When the Oᵢ defect in GeO (P2₁2₁2₁, #19) is calculated with r²SCAN, against HSE06's band edges, the defect's acceptor level, above the valence-band top is 1.11 eV and the defect's deepest level, from the nearer band edge is 0.53 eV.